{"compound": "reaction of the OH⁻ anion with In(OH)₂(H₂O)–PH₂ (model compound for InP) that cleaves the In–P linkage in water", "system": "1 further explicit water, etchant at 1 mol/L, an alternative to the lowest path found, hydrolysis", "method": "DLPNO-CCSD(T)/CBS//B3LYP-D4 plus ωB97M-V/SMD solvation", "remark": "this method missed its lab check; the vibrations don't confirm a saddle; the metal has fewer neighbors than in many solids, so may react far more easily than its film; the metal may hold too few waters; with so few waters the barrier may be far off; ωB97M-V's barriers on metals are below measured ones", "Gibbs free energy barrier at 25 °C (largest rise from the reactants or any preceding minimum) [kJ mol⁻¹]": 126.0}
{"compound": "oxygen interstitial close to the amorphous La₂O₃/amorphous SiO₂ interface", "system": "distance to interface 1 = 3.3 Å, in a-La₂O₃, local coordination 3 La + 1 O at q = 0, 4 La at q = -2", "method": "TASK", "remark": "one site in one model; the defect moves or rebonds away from this site; not converged with the cell's size; the same calculation in HSE06 missed its lab check", "0/-2 trap level above the valence band edge of amorphous La₂O₃ [eV]": 0.86}
{"compound": "bare Ru(0001)", "system": "surface Ru atom (bonded to 9 Ru, and to O of the adsorbate; 0.1 Å above the adsorbate-free surface's top heavy atom; one of 2 alike) beside intact adsorbed 2,2,6,6-tetramethyl-3,5-heptanedione (enol), coverage 0.63 per nm²", "method": "r2SCAN ΔSCF on r2SCAN+rVV10 geometries", "remark": "its lab check passed, but had no case like this", "BE(Ru 3d5/2) relative to the Fermi edge with single-line experimental calibration [eV]": 279.72, "binding energy offset of the ruthenium 3d5/2 photoemission peak from the substrate's own peak [eV]": -0.28, "initial-state contribution to the Ru 3d5/2 core-level shift relative to the substrate peak [eV]": -0.20, "Ru 3d5/2 XPS shift due to final-state effects, measured from the substrate's own peak [eV]": -0.08}
{"compound": "4H-SiC", "system": "Nb on the Si site, 4H polytype, quasicubic silicon site, +1 charge state", "method": "PBEsol (partly with r2SCAN force constants) + T-matrix", "remark": "not checked against measurements; the defect's scattering is probably a little low; a charged defect's resonance can depend on the cell's size; from a small supercell, whose images affect the defect strongly", "lowest phonon resonance frequency (sharp or broad resonance) in the scattering phase shifts [THz]": 4.4}
{"compound": "β-Si₃N₄", "space_group": "P6₃/m", "system": "C–Hf defect pair (C_Si–Hf_Si), total spin moment of 0 μB in the 0 charge state and 1 μB in the -1 charge state", "method": "HISS + one-dimensional multiphonon theory with HSE06 coupling", "remark": "depends on where the coupling is taken; such values missed their lab check badly, and real capture can be far faster", "electron-capture cross section of the 0 charge state at 300 K, direct multiphonon process [cm²]": 3.1e-23}
{"compound": "aqueous conversion of [Pb(C2H4NO2)2] (distorted seesaw, singlet, ligand bound by 2 amine N and 2 carboxyl O) to [Pb(C2H4NO2)2(H2O)] (square pyramidal, singlet, ligand bound by 2 amine N and 2 carboxyl O)", "system": "balanced by liquid water; ligand, in any protonation state: glycinate", "method": "r2SCAN-D4/SMD//B3LYP-D4 with no outer waters", "remark": "not checked against measurements", "ΔG°(25 °C) [kJ mol⁻¹]": 14.0}
{"compound": "amorphous 1:1:4 indium-gallium-zinc oxide", "system": "Zn atom (bonded to 4 O at 1.94 to 2.02 Å) (the lower in coupling of 2 such), pristine, quenched model 6", "method": "r2SCAN with semicore states", "remark": "such values missed their lab check; a learned potential made the glass; the sign means little, as η is near 1", "zinc-67 quadrupolar coupling C_Q [MHz]": 12.4}
{"compound": "non-crystalline In-Zn oxide of metal composition In:Zn = 2:1", "system": "In atom (bonded to 5 O; 3.95 Å from the defect) at interstitial H (charge +1; as a hydroxyl; nearest metals Zn at 2.5 Å, In at 2.6 Å, In at 2.7 Å, In at 3.1 Å and Zn at 3.1 Å)", "method": "DFT (r2SCAN)", "remark": "such values missed their lab check, which had only other elements; a learned potential made the glass; includes a lasting rearrangement of the glass", "nuclear quadrupole interaction constant C_Q(¹¹⁵In) [MHz]": 252, "EFG tensor asymmetry": 0.66}
{"compound": "monoclinic HfO₂", "system": "interstitial W atom, total spin moment of 1 μB in the -3 charge state and 0 μB in the -4 charge state", "method": "hybrid DFT (HSE06)", "remark": "one charge is never the lowest (negative U); such values missed their lab check", "ΔE_rel at q = -3, initial geometry q = -4 [eV]": 0.85, "Huang–Rhys factor in charge state -3, starting from the geometry of charge state -4": 39, "energy of the effective phonon mode at charge -3, 1D configuration coordinate for the -3/-4 transition [meV]": 16, "ΔE_rel at q = -4, initial geometry q = -3 [eV]": 1.11, "Huang–Rhys factor in charge state -4, starting from the geometry of charge state -3": 54, "energy of the effective phonon mode at charge -4, 1D configuration coordinate for the -3/-4 transition [meV]": 16}
{"compound": "bare Ir(111)", "system": "band of the rock of CH3 bonded to Ga (mixed with the rock of CH3 bonded to Ir; the highest in wavenumber of 3 such; one mode per cell) at the reacting site after the step GaMe3 → GaMe2* + Me*, 1.0 nm² cell", "method": "rev-vdW-DF2", "remark": "such values missed their lab check in r2SCAN+rVV10; the product may have lower forms", "ω_harm [cm⁻¹]": 750}
{"compound": "SiH₂Cl₂ adsorbed on hydroxylated α-Al₂O₃(11̄02), with 4.1 terminal OH and 4.1 bridging OH per nm²", "system": "adsorbed without dissociation, 0.82/nm²", "method": "r2SCAN+rVV10", "remark": "at best metastable, as a reacted form is lower in r2SCAN+rVV10", "net atoms-in-molecules (Bader) charge on the adsorbate [e]": -0.01, "vacuum energy level shift on adsorption [eV]": 0.28}
{"compound": "gas-phase abstraction Cu(P(CH3)3)(acac) + OH → Cu(P(CH2)(CH3)2)(acac) + H2O", "system": "acac: acetylacetonate", "method": "PW6B95-D3(BJ)//ωB97X-D3(BJ)", "remark": "the same calculation in ωB97M-V missed its lab check on transition metals' reaction enthalpies", "ΔrH(298 K) [kJ mol⁻¹]": -83.2}
{"compound": "Nb", "space_group": "Im-3m", "system": "Cr migration by the interstitial mechanism", "method": "optB86b-vdW on r2SCAN geometries", "remark": "the same calculation in r2SCAN missed its lab check", "energy of the highest transition state relative to the substitutional impurity [eV]": 2.63}
{"compound": "near-interface V_N in a pseudomorphic Al₀.₅Ga₀.₅N/GaN(0001) heterostructure", "system": "GaN (0001) Ga-face against Al₀.₅Ga₀.₅N, interface 1, 6.1 Å into Al₀.₅Ga₀.₅N, site bonded to 2 Al + 2 Ga", "method": "hybrid DFT (HSE06)", "remark": "one site in one model; this method missed its lab check", "mass-weighted displacement ΔQ between charge states +3 and +1 [amu^½ Å]": 7.3}
{"compound": "GeS₂ (amorphous)", "system": "reaction S-S + HCl → S-Cl + H-S of one molecule with one S-S bond, typical single bond, r = 2.06 Å, attacked S (1 S, 1 Ge), leaving S (1 S, 1 Ge, 94° to the bond)", "method": "PBE0-D3(BJ) on r2SCAN+rVV10 geometries", "remark": "the same calculation in r2SCAN+rVV10 missed its lab check on reaction energies; a learned potential made the glass", "overall reaction energy from the free gas molecule and guest-free glass to the product (negative if downhill) [eV]": 0.38}
{"compound": "zircon-type ZrSiO₄", "system": "interstitial Cl atom", "method": "DFT (r2SCAN)", "nearest-neighbour Cl–O distance, charge state +4 [angstrom]": 1.51, "nearest-neighbour Cl–O distance, charge state +3 [angstrom]": 1.59, "nearest-neighbour Cl–O distance, charge state +1 [angstrom]": 1.85, "nearest-neighbour Cl–Si distance, charge state -1 [angstrom]": 2.24, "nearest-neighbour Cl–Si distance, charge state -2 [angstrom]": 2.17}
{"compound": "an O vacancy near the interface of amorphous Al2O3 on ZnO(11-20)", "system": "5.5 Å into the ZnO from interface 1, total charge 0, reaction: the O vacancy + H2 → 2 H on its cations", "method": "HISS + transition-state theory with a kT/h prefactor", "remark": "one path at one site in one model; not checked against measurements", "lg(kf/s⁻¹), ZPE-corrected, at 125 °C": 7.9, "lg(kf/s⁻¹), ZPE-corrected, at 400 °C": 10.2, "base-10 logarithm of the reverse rate constant (s⁻¹) including zero-point energy at 125 °C": -9.7, "base-10 logarithm of the reverse rate constant (s⁻¹) including zero-point energy at 400 °C": -0.2}
{"compound": "GeSe (amorphous)", "system": "reaction Ge-Se + H2 → Ge-H + H-Se of one molecule with one Ge-Se bond, cleavage of one 2.48 Å bond selected for a low-lying TS, attacked Ge coordinated to 2 Se and 2 Ge, departing Se to 2 Ge, bond angle 86° at that Se", "method": "PBE0-D3(BJ) on r2SCAN+rVV10 geometries", "remark": "barely checked against measurements; a learned potential made the glass; probably about 0.2 eV too low, to judge by coupled cluster on molecules", "transition state energy ETS (referenced to the free gas and pristine glass) [eV]": 0.94, "barrier to reaction from the molecule's energetically most favourable state beside the bond [eV]": 0.97}
{"compound": "second transition state in the aqueous cleavage of the Si-O bond of Si(OH)2-O in the ring Si(OH)2O(SiH2O)4 (a cluster model of SiO2) by HF with HCl", "system": "3 further explicit waters, etchant at 1 mol/L, its parts already together, associative path; at this point: H transfer", "method": "B3LYP-D4/C-PCM", "Si-O bond distance (bond to the leaving group) [angstrom]": 1.819, "magnitude of the unstable-mode frequency [cm⁻¹]": 281}
{"compound": "slab of Si(111) whose top-layer atoms are each capped with one H", "system": "etch step (*Si)2SiI2 + HI(g) → (*Si)SiI3 + *SiH (HI breaking the Si-Si back bond; once the site has reacted with 1 HI), 1.15 nm² surface cell", "method": "rev-vdW-DF2//r2SCAN+rVV10", "remark": "not checked against measurements", "binding energy of the reactant to the surface (negative if bound) [eV]": -0.28, "ΔEr for the best of the sites examined (separated reactants to product) [eV]": -0.28}
{"compound": "Hf₀.₅Zr₀.₅O₂:(Ta,N) in the polar Pca2₁ phase, 12.5% cation-site Ta and 6.25% anion-site N", "system": "stress-free, Hf₁₄Zr₁₄Ta₄O₆₀N₄ SQS supercell, one configuration", "method": "DFT (LDA)", "remark": "not checked against measurements", "lattice constant a [angstrom]": 5.184, "b [angstrom]": 4.977, "c-axis length [angstrom]": 5.007}
{"compound": "AuAl₂", "space_group": "Fm3̄m", "system": "freestanding 1.49-nm-thick (110)-oriented thin film, 7-monolayer film, J ∥ [001], 300 K", "method": "PBEsol + non-self-consistent spin-orbit coupling on rescaled r2SCAN geometries", "remark": "not checked against measurements", "width-normalized ballistic conductance [G₀/nm]": 9.68, "Sharvin conductance per unit area [×10¹⁵ S/m²]": 0.505, "ballistic conductance per unit area relative to bulk": 0.764, "fraction of bulk conductivity at the same constant scattering time": 0.467}
{"compound": "unpassivated (010) face of β-Ga₂O₃", "system": "ordered monolayer of the thiol C4H10S (R-SH → RS* + H*, R = butyl, H* on a surface anion), packing density 1.46 molecules/nm², 1 per supercell", "method": "BEEF-vdW on rev-vdW-DF2 geometries", "remark": "this kind of calculation missed its lab check; such changes were mostly too negative", "coating-induced vacuum level shift without band bending [eV]": -1.47}
{"compound": "the aqueous cleavage of the Zr-O bond of ZrF3-OSi(OH)3 (a cluster model of a silicate of Zr) by H3PO4", "system": "3 further explicit waters, etchant at 1 mol/L, a path on which the metal first binds the new group", "method": "ωB97M-V/SMD//B3LYP-D4", "remark": "this method missed its lab check; includes the metal's uptake of water; the metal may hold too few waters; forms with a further bridge, which can be much lower, were left out", "Gibbs free energy of the reactant complex relative to the separated reactants at 25 °C [kJ mol⁻¹]": -69.2, "ΔG_TS1 relative to the sum of the isolated reactants (Zr–O bond making, T = 25 °C) [kJ mol⁻¹]": -43.3, "Gibbs energy change at 25 °C from the separated reactants to the first intermediate (bond uncleaved, metal bearing a new group other than water) [kJ mol⁻¹]": -88.0, "ΔG of TS2 vs. separated reactants (H transfer, 25 °C) [kJ mol⁻¹]": -76.0, "ΔG of the second intermediate vs. separated reactants (bond intact, new ligand other than H2O on the metal, 25 °C) [kJ mol⁻¹]": -78.1, "free energy at 25 °C of the third activated complex (cleavage of the Zr-O bond) with the separated reactants taken as zero [kJ mol⁻¹]": -61.5}